PET-OMAD-S (machine-learned potential) gives ZrTi6N7 (space group C2/m) (-0.8% biaxial strain in the (001) plane) a total energy per atom referenced to zero strain of 1.859 meV/atom and an average in-plane stress (tensile positive) of -3.883 GPa.

PET-OMat-S (machine-learned potential) gives RuAl2Co (space group Fm-3m) (under 5 GPa pressure) a volume of 12.3 Å³ per atom.